Compound; Symmetry; Case; Theory; Remark; Result
B-Nb2O5; C2/c; Sb_Nb center, using elemental reference phases for the atomic chemical potentials; rev-vdW-DF2 with HSE06 band edges; not checked against measurements; "E_form (EF at midgap) 5.14 eV; equilibrium charge state for a mid-gap Fermi level 0.00 e"
Ag; Fm-3m; Mn on Ag's site at the coherent twin boundary on (111); r2SCAN; not checked against measurements; E_seg at the site nearest the fault plane, negative for binding 0.000 eV